Calculated properties

Q: What does r2SCAN give for wurtzite-type GaN with indium substituted on 16.7% of the cation sites ((0001) film at -3% biaxial strain, one quasi-random Ga40In8N48 cell, lowest unconstrained path found for polarization reversal in 48 formula units) (remark: not checked against measurements)?
A: The switching barrier is 127.5 meV per formula unit.

Q: What does HSE06 give for Os on Al's site in wurtzite AlN (P63mc) (net spin 1 μB at charge 0 and 2 μB at charge -1) (remark: such barriers missed their lab check, and real ones can be far lower)?
A: The classical capture barrier from the configuration-coordinate curves (electron capture at charge 0) is 0.43 eV and the Marcus capture barrier (electron capture at charge 0) is 0.39 eV.

Task: estimate the LDA result for ZrO$_{2}$ + 6.25 at.% Mg + 12.5 at.% Nb (cation basis), orthorhombic Pbca, antipolar (stress-free, one quasi-random Zr26Nb4Mg2O64 cell) (remark: not checked against measurements).
Answer: shortest edge of the pseudocubic cell 4.958 Å, middle edge of the pseudocubic cell 5.009 Å and longest edge of the pseudocubic cell 5.183 Å

Q: What does r2SCAN ΔSCF on HSE06 geometries give for an O atom (bonded to 1 C at 1.45 Å and 1 Al at 1.76 Å with an angle of 138°; 2.4 Å from the defect's centre; 0.6 Å into the amorphous Al2O3 from the interface at the C face (000-1) of 4H-SiC) at an O vacancy (charge 0; 1.8 Å into the amorphous Al2O3 from the interface at the C face (000-1) of 4H-SiC) in a stack of Al2O3 on 4H-SiC(0001) (remark: atoms' shifts narrowly missed their lab check; one small model of the interface)?
A: The core-level O 1s binding-energy shift (relative to the mean line inside the amorphous Al2O3 without the defect) is -0.30 eV.

Task: estimate the result of a mean-field microkinetic model on optB88-vdW//rev-vdW-DF2 (worse than guessing on published processes) for thermal ALD of ZrSi$_{2}$ onto the Si-terminated ZrSi$_{2}$(021) substrate (c < a < b axis convention) with a ZrF$_{4}$ → SiCl$_{4}$ → H$_{2}$ cycle (doses: 10 Pa for 2 s then 100 Pa for 10 s then 100 Pa for 10 s, with 5 s purges) (remark: this model missed its lab check; some by-products' volatility is assumed; no growth of ZrSi2; that may be false, as this functional puts deposition too far uphill).
Answer: net Si growth per cycle (100 °C) 0.0079 atoms/nm², net Zr growth per cycle (100 °C) 0.00 atoms/nm², net Si growth per cycle (200 °C) 0.0090 atoms/nm², net Zr growth per cycle (200 °C) 0.00 atoms/nm², net Si growth per cycle (300 °C) -0.0080 atoms/nm² and net Zr growth per cycle (300 °C) 0.00 atoms/nm²

Q: What does ωB97M-V/SMD//B3LYP-D4 with no outer waters give for aqueous [VO(C6H4O2)(H2O)3] (distorted octahedral, doublet, ligand bound by 2 phenolic O; ligand, in any protonation state: catecholate)?
A: The lowest Wiberg bond order from V to the ligand's phenolic O is 0.57, the highest Wiberg bond order from V to the ligand's phenolic O is 0.58, the Wiberg bond order from V to oxo is 1.95, the lowest Wiberg bond order from V to water is 0.12 and the highest Wiberg bond order from V to water is 0.28.

Q: What does PBEsol give for the band of the wag of CH2 bonded to C and O (mixed with the umbrella of CH3 bonded to C; 3 modes per cell) at the reacting site after the step O-H* + Hf(OEt)4 → O-Hf(OEt)3* + EtOH on α-cristobalite SiO$_{2}$(101) surface with 4.9 single silanol groups per nm² (1.6 nm² cell) (remark: not checked against measurements; the product may have lower forms; rough, from few k-points)?
A: The infrared intensity (per cell, summed over both in-plane directions) is 72 km/mol.

Task: estimate the RPBE//rev-vdW-DF2 result for the reaction Ru(PhEt)(chd)* → Ru(PhEt)* + chd* on Ru(10-15) precovered with 1.2 PhEt per nm² (1.69 nm² cell, PhEt: ethylbenzene, chd: 1,3-cyclohexadiene) (remark: close to its periodic image, so may depend on the cell's size).
Answer: energy of the transition state relative to the gas-phase reactant -1.21 eV and energy of the transition state less that on the clean surface, both relative to the gas 0.56 eV

Q: What does RPBE//rev-vdW-DF2 give for SiH(CH$_{3}$)$_{3}$(ads) → Si(CH$_{3}$)$_{3}$(ads) + H(ads) on Ir(111) at a CH$_{3}$ precoverage of 7.8 nm⁻² (1.03 nm² cell) (remark: the barrier may be too high, as the path starts above the reactants' lowest state; the layer rearranges into a higher form than its reference, and a lower one may exist; the reactant is unbound in this method, so this means little)?
A: The activation barrier from the adsorbed reactant is 2.98 eV.

Task: estimate the DD-r2SCAN + one-dimensional multiphonon theory with HSE06 coupling result for Ir replacing Zn in zinc monoxide (net spin 0 μB at charge +3 and 1 μB at charge +2) (remark: the repulsion is overstated; such values missed their lab check badly, and real capture can be far faster).
Answer: direct multiphonon capture cross-section at 300 K (hole capture at charge +2) 7e-20 cm²

Q: What does PBEsol ΔSCF on r2SCAN geometries give for a substitutional Ag atom in germanium (at the measured lattice, charge +1, atom: Ge with 1 Ag at 2.43 Å and 3 Ge at 2.44 Å, 2.4 Å from the defect) (remark: such values missed their lab check; the ground state's spin is unsure; one k-point can split like atoms by about 0.3 eV; less sure, as charge may have moved towards the hole)?
A: The core-level Ge 2p binding-energy shift (relative to the perfect crystal) is -0.53 eV.

Q: What does RPBE-D3(0) on r2SCAN+rVV10 geometries give for an isolated Ne atom on a freestanding graphene monolayer with a single C vacancy defect (at the transition state for passing through) (remark: a lower path may be missing)?
A: The net spin moment is 0.00 μB, the size of the largest atomic moment that opposes the main one (in its PAW sphere) is 0.42 μB and the size of the largest atomic moment (in its PAW sphere) is 0.42 μB.

Q: What does PBEsol give for 6-atom Nb cluster on clean W$_{2}$N(001) in the tetragonal β-Mo$_{2}$N structure type (lowest form found, unreacted with the surface) (remark: the same calculation in r2SCAN+rVV10 missed its lab check; a larger cell may hold a lower, longer shape; rests on an intact structure that is metastable against reacting with the surface; the surface is metastable, as it has a lower form)?
A: The binding energy per atom against isolated adatoms (positive if bound) is 0.75 eV, the energy to detach one atom as an isolated adatom is 0.90 eV, the energy per atom relative to the bulk metal is 0.54 eV, the energy to split into adsorbed clusters of 4 and 2 atoms is 1.21 eV and the energy to split into adsorbed clusters of 3 and 3 atoms is 1.70 eV.

Q: What does r2SCAN ΔSCF on r2SCAN+rVV10 geometries give for an N atom (bonded to 2 C and P; one of 3 alike) of intact adsorbed P(NMe2)3 on adsorbate-free Cu(111) (coverage 1.14 per nm²) (remark: its lab check passed, but had no case like this; the hole is probably overscreened in this small cell)?
A: The core-level N 1s binding energy (from the Fermi level, calibrated to one measured line) is 399.42 eV.

Q: What does harmonic transition-state theory on r2SCAN+rVV10//rev-vdW-DF2 give for the reaction SiH2I2* → SiHI2* + H* on Si-terminated NiSi2(111) precovered with 15.6 Ni per nm² (1.15 nm² cell) (remark: the same calculation in rev-vdW-DF2 missed its lab check on clean surfaces' barriers; an adsorbed state may be short-lived; it may split as it lands)?
A: The log10 of the forward rate constant in s⁻¹ (200 °C) is 12.2, the log10 of the forward rate constant in s⁻¹ (300 °C) is 12.4 and the log10 of the forward rate constant in s⁻¹ (400 °C) is 12.5.

Task: estimate the r2SCAN result for an unbroken Si-O bond near the interface of monoclinic HfO$_{2}$(001) on top of amorphous SiO$_{2}$ (0.6 Å into the amorphous SiO2 from interface 1, total charge 0, reaction: Si-O + HCl → Si-Cl + H-O) (remark: one path at one site in one model; the bonds that change differ from those named; an end point may not be fully relaxed; not checked against measurements).
Answer: energy of the initial state relative to the neutral site alone and HCl in the gas -0.09 eV, energy of the transition state relative to the neutral site alone and HCl in the gas 1.96 eV and energy of the final state relative to the neutral site alone and HCl in the gas 1.26 eV

Task: estimate the r2SCAN+rVV10 result for a single Bi adatom on 4H-SiC(0001), with one H on each top Si atom (unreacted with the surface) (remark: this method missed its lab check; rests on an intact structure that is metastable against reacting with the surface).
Answer: binding energy against the free atom (positive if bound) 0.16 eV

Q: What does r2SCAN on HSE06 geometries give for C on O's site next to Ge on Zr's site in monoclinic ZrO2 (P21/c) (charge +1, spin 1/2, on the O site with 4 Zr at a mean 2.21 Å, about C1 symmetry, nucleus: O with 1 C at 1.41 Å and 3 Zr at 2.15 to 2.43 Å, 1.41 Å from the atom with the most spin) (remark: this charge is never the stable one; in a test radical the isotropic part was over 25% off the all-electron value)?
A: The isotropic ¹⁷O hyperfine coupling a is -27.4 MHz and the axial ¹⁷O hyperfine coupling b (A∥ = a + 2b) is -20.9 MHz.

Q: What does HSE06 give for a Si vacancy with added H near the interface of nitrided SiO2 on 4H-SiC(11-20) (2.2 Å into the 4H-SiC from interface 1) (remark: one site in one model; a broken-symmetry spin state; this method missed its lab check)?
A: The isotropic C-13 hyperfine coupling of the atom with the most spin (charge state 0) is 101.1 MHz.

Q: What does HSE06 give for a defect pair of F replacing O and Sn replacing Hf in monoclinic hafnium(IV) oxide (#14) (charge 0, spin 1/2, on the O site with 3 Hf at a mean 2.08 Å, about C1 symmetry, nucleus: O with 2 Hf at 2.04 to 2.06 Å and 1 Sn at 2.15 Å, 2.15 Å from the atom with the most spin) (remark: this charge is never the stable one)?
A: The isotropic ¹⁷O hyperfine coupling a is -35.3 MHz, the axial ¹⁷O hyperfine coupling b (A∥ = a + 2b) is -8.83 MHz, the quadrupole coupling eQVzz/h of ¹⁷O is 1.44 MHz, the field-gradient asymmetry η is 0.89, the net spin on the atom (in its Voronoi cell) is 0.057 electrons and the net s spin on the atom (in its PAW sphere) is 0.004 electrons.

Task: estimate the harmonic transition-state theory on optB88-vdW//rev-vdW-DF2 result for SiCl$_{3}$I* dissociation to SiCl$_{2}$I* and Cl* on NiSi(010) with mixed Ni/Si termination (indexed with b < a < c) (remark: the same calculation in rev-vdW-DF2 missed its lab check on barriers; only an estimate, as no saddle converged).
Answer: log10 of the forward rate constant in s⁻¹ (200 °C) 10.6, log10 of the forward rate constant in s⁻¹ (300 °C) 10.9, log10 of the forward rate constant in s⁻¹ (400 °C) 11.1, log10 of the backward rate constant in s⁻¹ (300 °C, per site at unit coverages) -0.6 and log10 of the reaction probability per collision from the gas (300 °C) -0.3

Q: What does PBEsol ΔSCF on r2SCAN geometries give for Sr on Hf's site next to interstitial H in HfZrO4 (Pc) (polar orthorhombic phase, Hf and Zr in alternate (001) planes, charge -3, atom: Hf with 1 H at 2.06 Å and 7 O at 2.10 to 2.35 Å, 2.1 Å from the defect) (remark: such values missed their lab check, which had only other elements; the frozen core may make Hf's shifts 10 to 20% too large)?
A: The core-level Hf 4f binding-energy shift (relative to the perfect crystal) is -0.50 eV.

Task: estimate the HSE06 result for Nb replacing Al in alpha-aluminum(III) oxide (charge 0, spin 1, about C3 symmetry, nucleus: Al with 6 O at 1.84 to 2.01 Å, 2.78 Å from the atom with the most spin) (remark: the isotropic part lacks core polarization).
Answer: principal ²⁷Al hyperfine value (smallest in size) -0.15 MHz, principal ²⁷Al hyperfine value (middle in size) -1.94 MHz and principal ²⁷Al hyperfine value (largest in size) -1.94 MHz

Task: estimate the r2SCAN result for C diffusion along the coincidence interface of Cu(001) with TiN(001) (matched at 13:9 surface cells, rotated by 33.7°, TiN strained by 1.5% and 1.5%) (remark: this method missed its lab check; an idealized interface).
Answer: activation energy including any defect formation (along [110]) 1.35 eV, activation energy including any defect formation (along [-110]) 1.35 eV, activation energy in the easiest direction minus the bulk's 0.19 eV and activation energy in the easiest direction minus the bulk's, plus the segregation energy -1.25 eV

Task: estimate the HSE06-D3(BJ)//r2SCAN+rVV10 result for the etch step PF3(g) → F (on 2 Mg) + PF2 (on 2 Mg and 1 O), with the surface's Mg-O parted (PF3 breaking its P-F bond) on bare MgO(100) (1.41 nm² cell) (remark: not checked against measurements; the path starts from an adduct; the saddle covers only a later part of the step; the saddle may be that of another motion).
Answer: activation barrier (from the start of the path) 1.09 eV and transition-state energy (relative to the separated reactants) -0.35 eV

Task: estimate the rev-vdW-DF2 result for the reaction Rh(EtCp)(chd)* → Rh(cyclo[CH2CHCHCHCHCH])(EtCp)* + H* on Rh(211) precovered with 7.9 O per nm² (1.78 nm² cell, chd: 1,3-cyclohexadiene) (remark: the layer rearranges into a higher form than its reference, and a lower one may exist).
Answer: C-H distance in the transition state (breaking bond) 1.69 Å, magnitude of the transition state's imaginary frequency (rigid slab) 684 cm-1, net Bader charge on the adsorbate in the transition state 0.67 e and zero-point correction to the forward barrier -0.15 eV

Q: What does binary-encounter-Bethe (BEB) theory on G0W0 levels//ωB97X-D3(BJ) give for gaseous TiCp2Me2 (name: bis(cyclopentadienyl)dimethyltitanium) (remark: not checked against measurements)?
A: The electron-impact ionization rate coefficient (Maxwellian electrons, kT = 2 eV) is 1.6e-15 m³/s, the electron-impact ionization rate coefficient (Maxwellian electrons, kT = 3 eV) is 1e-14 m³/s, the electron-impact ionization rate coefficient (Maxwellian electrons, kT = 5 eV) is 5.8e-14 m³/s and the electron-impact ionization rate coefficient (Maxwellian electrons, kT = 10 eV) is 2.7e-13 m³/s.

Task: estimate the PBE0-D3(BJ)//ωB97X-D3(BJ) result for the gas-phase protolysis SiCl2(NH2)2 + NH3 → SiCl(NH2)3 + HCl.
Answer: reaction enthalpy at 298 K 35.8 kJ/mol

Q: What does LAK with a full core hole on r2SCAN geometries give for an O atom (neighbours Ga at 1.99 Å (which has 5 O), Zn at 2.00 Å (6 O), Zn at 2.04 Å (4 O), Ga at 2.05 Å (5 O)) in amorphous Ga-Zn mixed oxide with a molar Ga-to-Zn ratio of 1:1 (defect-free, quenched sample 4, 1 eV broadening, energy scale calibrated to ZnO's measured peak) (remark: not checked against measurements; a learned potential made the glass)?
A: The peak cross-section of the O K-edge absorption (1st of 2 peaks) is 0.94 Mb and the peak cross-section of the O K-edge absorption (2nd of 2 peaks) is 0.97 Mb.

Q: What does HSE06 give for Sb on Si's site next to a vacancy of Si in zinc-blende SiGe (F-43m) (an ordered alloy, net spin 1 μB at charge 0 and 2 μB at charge -1) (remark: the same atoms are lower as another defect; the spin is unsure; such values missed their lab check)?
A: The emission width at 0 K (electron capture at charge 0) is 0.09 eV and the emission width at 0 K (hole capture at charge -1) is 0.08 eV.

Q: What does HISS give for a Ge dangling bond bonded to two Si atoms and one Ge atom near the interface between SiO$_{2}$ and fully relaxed Si$_{0.5}$Ge$_{0.5}$(001) (1.4 Å into the Si0.5Ge0.5 from interface 1, total charge 0, reaction: Ge• + H2O → Ge-OH + H) (remark: one path at one site in one model; the released atom ends up bonded, not free; not checked against measurements)?
A: The forward barrier is 1.80 eV, the reverse barrier is 1.00 eV and the reaction energy (final less initial state) is 0.80 eV.

Task: estimate the r2SCAN result for an In atom (bonded to 6 O; 3.60 Å from the defect) at an O vacancy with one H 4.3 Å away (charge -1; as H on metal; the missing O was bonded to 2 In and 1 Ga; the metals nearest to the vacant site are In at 1.8 Å, In at 2.0 Å, In at 2.2 Å, In at 2.3 Å and In at 3.8 Å) in amorphous In-Ga mixed oxide with a molar In-to-Ga ratio of 2:1 (remark: such values missed their lab check, which had only other elements; a learned potential made the glass; it may ionize in a larger cell; metals trap two of the electrons, and in HSE06 such forms are almost never as stable as charge +1).
Answer: quadrupole coupling C_Q of ¹¹⁵In -44 MHz and field-gradient asymmetry η 0.15